{"formula": "Pt10InGa5", "sg": "P2/m, no. 10", "xc": "HSE06 hybrid DFT", "formation energy [eV per atom]": -0.70}
{"formula": "HgSe", "sg": "Pnma, no. 62", "case": "sheet, 1 layer", "xc": "HSE06+D3", "electron affinity [eV]": 3.78}
{"formula": "Ti3VO8", "sg": "Immm", "case": "(001) surface, 9.7 Å film", "xc": "r2SCAN meta-GGA", "density of states within about 0.2 eV of the Fermi level [states/eV per atom]": 0.129, "spin polarisation near the Fermi level [%]": 99.46, "largest spin moment on one atom [μB]": 1.479}
{"formula": "LiBa3Nb2O9", "sg": "P-3m1, no. 164", "case": "neutral missing oxygen atom (next to 2 Nb), 45-atom cell, from the pure elements", "xc": "BEEF-vdW", "remark": "doubtful: it includes the strain energy of another functional's geometry", "formation energy [eV]": -0.12}
{"formula": "CaPd2In7", "sg": "I4/mmm, no. 139", "case": "neutral antisite indium on the palladium sublattice, 30-atom cell, from the pure elements", "xc": "r²SCAN+SOC", "remark": "doubtful: it includes the strain energy of another functional's geometry", "formation energy [eV]": 1.71}
{"formula": "CsCl-type VRu", "case": "(110) slab, 16.8 Å film", "xc": "HSE06 hybrid DFT", "computed band gap [eV]": 0.00, "observed": "bulk VRu (CsCl type, Pm-3m): band gap = 0 eV (a metal, no gap)"}
{"formula": "SrRuCuO5", "sg": "C2/c, no. 15", "case": "neutral missing strontium atom, 32-atom cell, from the pure elements", "xc": "DFT (PBEsol)", "formation energy [eV]": 7.46}
{"formula": "YScAlInN4", "sg": "P2/m, no. 10", "case": "neutral missing scandium atom, 32-atom cell", "xc": "r2SCAN meta-GGA", "computed widest gap near the Fermi level [eV]": 1.486, "computed gap between filled and empty levels [eV]": 0.000}